First-principles data

When the reaction N-H* + RuO4 → N-RuO3(OH)* on β-Si3N4(0001) with 6.0 Si-H and 6.0 NH per nm² (1.50 nm² cell, gas at 10 Pa) is calculated with transition-state theory on r2SCAN+rVV10 (remark: this method missed its lab check on sticking probabilities; an electron probably moves on adsorption; with estimated vibrations), the log10(A / s⁻¹) for the reaction from the adsorbed state at 250 °C is 12.2 and the log10 of the rate constant from the adsorbed state in s⁻¹ at 250 °C is -3.8.
We ran transition-state theory on r2SCAN+rVV10 on the reaction Hf(NEtMe)4 → Hf(NEtMe)3* + NEtMe* (Hf(NEtMe)4 = tetrakis(ethylmethylamido)hafnium) at a full inhibitor layer of butanal (bound by butanal → C4H7O* + ½ H2; 3.8 per nm²), less one molecule per cell, on bare ruthenium(0001) (1.57 nm² cell, gas at 10 Pa) (remark: not checked against measurements; with estimated vibrations) and found that its log10(A / s⁻¹) for the reaction from the adsorbed state at 250 °C is 9.7 and its log10 of the rate constant from the adsorbed state in s⁻¹ at 250 °C is -2.4.
We ran transition-state theory on r2SCAN+rVV10 on the reaction [S]* + TaCl5 → Cl* + [S]TaCl4* at a full inhibitor layer of butanethiol (bound by BuSH → C4H9* + S* + ½ H2; 2.7 per nm²) on bare W(110) (1.48 nm² cell, gas at 10 Pa) (remark: not checked against measurements; an unconfirmed saddle; with estimated vibrations) and found that its log10(A / s⁻¹) for the reaction from the adsorbed state at 400 °C is 12.1 and its log10 of the rate constant from the adsorbed state in s⁻¹ at 400 °C is 3.4.
We ran transition-state theory on r2SCAN+rVV10 on the reaction O-[C3H9Si]* + WCl5 → O-WCl4* + [C3H9Si]Cl at a full inhibitor layer of (dimethylamino)trimethylsilane (bound by SiMe3(NMe2) + H* → SiC3H9* + C2H7N; 2.8 per nm²), less one molecule per cell, on OH-terminated amorphous SiO2 (4.1 OH nm⁻²) (1.45 nm² cell, gas at 10 Pa) (remark: not checked against measurements; an unconfirmed saddle; one patch of a glass that a learned potential made; the slab has a lower form; with estimated vibrations) and found that its log10(A / s⁻¹) for the reaction from the adsorbed state at 400 °C is 13.2 and its log10 of the rate constant from the adsorbed state in s⁻¹ at 400 °C is -0.4.